Calculated properties

Within r2SCAN+rVV10, a 6-layer stack of WSe2 in AbA BcB CaC BcB CaC BcB stacking (sites lettered from the bottom, anions in capitals) (remark: not checked against measurements) is found to have an average electrostatic potential at the atoms of layer 5 relative to those of layer 4 (layers numbered from the bottom) of -47.1 mV, an upward e⁻ transfer (layer 4 → layer 5) of 1.49 ×10¹² cm⁻², an average electrostatic potential at the atoms of layer 6 relative to those of layer 5 (layers numbered from the bottom) of 38.9 mV and an upward e⁻ transfer (layer 5 → layer 6) of -1.37 ×10¹² cm⁻².